DFT results

* interstitial O at the coincidence interface of tetragonal MoSi2(110) with TiN(001), one solute atom per 1.06 nm², matched at 6:12 surface cells, rotated by 1.7°, TiN strained by 2.7% and -3.8%: PBEsol (remark: not checked against measurements; an idealized interface, with no sites tried inside the TiN) E_seg,min (bulk interstitial reference in MoSi2, negative = bound) -3.17 eV